Simulation summary

r2SCAN+rVV10 run on S2Se2Sn3 in C2/m, No. 12 finished: shear modulus = 8.9 GPa, Young's modulus = 23.5 GPa, Poisson ratio = 0.33, density = 4.92 g/cm³, hydrostatic bulk modulus = 20.9 GPa, universal anisotropy index = 8.4
r2SCAN+rVV10 run on Cu2CrSe4 in I-42m finished: shear modulus = 19.1 GPa, Young's modulus = 47.8 GPa, Poisson ratio = 0.25, density = 5.39 g/cm³, hydrostatic bulk modulus = 28.1 GPa, universal anisotropy index = 1.4
DFT (r2SCAN) run on NiPd9Ti2 in P4/mmm, No. 123 finished: shear modulus = 72.6 GPa, Young's modulus = 193 GPa, Poisson ratio = 0.33, density = 10.5 g/cm³, hydrostatic bulk modulus = 185 GPa, universal anisotropy index = 1.2
DFT (r2SCAN) run on Ca2MgZn6 in P-3m1, No. 164 finished: shear modulus = 16.9 GPa, Young's modulus = 45.7 GPa, Poisson ratio = 0.35, density = 4.69 g/cm³, hydrostatic bulk modulus = 52.2 GPa, universal anisotropy index = 3.8
DFT (r2SCAN) run on FeIn5Sc in P4/mmm, No. 123 finished: shear modulus = 33.7 GPa, Young's modulus = 86.8 GPa, Poisson ratio = 0.29, density = 7.36 g/cm³, hydrostatic bulk modulus = 68.1 GPa, universal anisotropy index = 0.12
DFT (r2SCAN) run on InPt2Pu2 in P4/mbm, No. 127 finished: shear modulus = 35.8 GPa, Young's modulus = 96.1 GPa, Poisson ratio = 0.34, density = 14.5 g/cm³, hydrostatic bulk modulus = 100 GPa, universal anisotropy index = 0.36
r2SCAN+U run on La2Ni2O5 in C2/c, No. 15 finished: shear modulus = 41.2 GPa, Young's modulus = 112 GPa, Poisson ratio = 0.36, density = 6.88 g/cm³, hydrostatic bulk modulus = 131 GPa, universal anisotropy index = 4.0
r2SCAN+U run on BaFeO6Rh in P312, No. 149 finished: shear modulus = 38.8 GPa, Young's modulus = 103 GPa, Poisson ratio = 0.32, density = 5.11 g/cm³, hydrostatic bulk modulus = 91.0 GPa, universal anisotropy index = 1.2
DFT (r2SCAN) run on MgPd2Si2Sr in P-3m1, No. 164 finished: shear modulus = 41.9 GPa, Young's modulus = 107 GPa, Poisson ratio = 0.28, density = 5.43 g/cm³, hydrostatic bulk modulus = 81.0 GPa, universal anisotropy index = 0.87
DFT (r2SCAN) run on DyGe2Pt in Immm, No. 71 finished: shear modulus = 58.8 GPa, Young's modulus = 152 GPa, Poisson ratio = 0.30, density = 10.9 g/cm³, hydrostatic bulk modulus = 125 GPa, universal anisotropy index = 0.45
DFT (r2SCAN) run on Bi6MoO12 in R-3, No. 148 finished: shear modulus = 27.5 GPa, Young's modulus = 72.8 GPa, Poisson ratio = 0.32, density = 8.75 g/cm³, hydrostatic bulk modulus = 67.0 GPa, universal anisotropy index = 3.4
DFT (r2SCAN) run on AlRh3Zr2 in P6_3/mmc, No. 194 finished: shear modulus = 61.6 GPa, Young's modulus = 166 GPa, Poisson ratio = 0.35, density = 8.80 g/cm³, hydrostatic bulk modulus = 185 GPa, universal anisotropy index = 3.0
DFT (r2SCAN) run on AuCa2Ge in P2_1/m, No. 11 finished: shear modulus = 27.0 GPa, Young's modulus = 68.7 GPa, Poisson ratio = 0.27, density = 5.76 g/cm³, hydrostatic bulk modulus = 49.7 GPa, universal anisotropy index = 0.23
DFT (r2SCAN) run on Ca2O6RuZr in P2_1/c, No. 14 finished: shear modulus = 76.4 GPa, Young's modulus = 200 GPa, Poisson ratio = 0.31, density = 5.04 g/cm³, hydrostatic bulk modulus = 175 GPa, universal anisotropy index = 0.25
DFT (r2SCAN) run on La6Zn23 in Fm-3m finished: shear modulus = 36.9 GPa, Young's modulus = 93.3 GPa, Poisson ratio = 0.26, density = 7.07 g/cm³, hydrostatic bulk modulus = 66.0 GPa, universal anisotropy index = 0.01
DFT (r2SCAN) run on marcasite-type cobalt diarsenide finished: shear modulus = 101 GPa, Young's modulus = 244 GPa, Poisson ratio = 0.21, density = 7.53 g/cm³, hydrostatic bulk modulus = 137 GPa, universal anisotropy index = 1.0 [experimental value: density 7.2 g/cm³ (safflorite, orthorhombic, mineral, specific gravity)]
DFT (r2SCAN) run on AuBa2Ga2 in C2/c, No. 15 finished: shear modulus = 17.9 GPa, Young's modulus = 46.7 GPa, Poisson ratio = 0.31, density = 7.00 g/cm³, hydrostatic bulk modulus = 39.7 GPa, universal anisotropy index = 0.61
DFT (r2SCAN) run on AlCuY4Zn2 in R-3m, No. 166 finished: shear modulus = 36.6 GPa, Young's modulus = 92.8 GPa, Poisson ratio = 0.27, density = 5.34 g/cm³, hydrostatic bulk modulus = 66.9 GPa, universal anisotropy index = 0.64
DFT (r2SCAN) run on Ga3PtRu2Sc3 in P-62m, No. 189 finished: shear modulus = 36.9 GPa, Young's modulus = 101 GPa, Poisson ratio = 0.38, density = 8.11 g/cm³, hydrostatic bulk modulus = 133 GPa, universal anisotropy index = 0.59
DFT (r2SCAN) run on BaFO6PU in P2_1/c, No. 14 finished: shear modulus = 30.0 GPa, Young's modulus = 76.9 GPa, Poisson ratio = 0.28, density = 5.72 g/cm³, hydrostatic bulk modulus = 55.6 GPa, universal anisotropy index = 0.71
DFT (r2SCAN) run on magnesium orthovanadate in Cmce, No. 64 finished: shear modulus = 70.7 GPa, Young's modulus = 177 GPa, Poisson ratio = 0.25, density = 3.52 g/cm³, hydrostatic bulk modulus = 120 GPa, universal anisotropy index = 0.06 [experimental value: density 3.473 g/cm³ (orthorhombic, calculated from unit cell, X-ray)]
DFT (r2SCAN) run on BiCu4Sr in F-43m, No. 216 finished: shear modulus = 20.0 GPa, Young's modulus = 55.3 GPa, Poisson ratio = 0.38, density = 8.60 g/cm³, hydrostatic bulk modulus = 79.4 GPa, universal anisotropy index = 0.24
DFT (r2SCAN) run on IrNb2Ti2 in I4/mmm, No. 139 finished: shear modulus = 62.4 GPa, Young's modulus = 168 GPa, Poisson ratio = 0.35, density = 9.66 g/cm³, hydrostatic bulk modulus = 182 GPa, universal anisotropy index = 0.19
r2SCAN+U run on Cr3Mn3Nb2O16 in P1, No. 1 finished: shear modulus = 68.6 GPa, Young's modulus = 175 GPa, Poisson ratio = 0.28, density = 4.74 g/cm³, hydrostatic bulk modulus = 131 GPa, universal anisotropy index = 0.23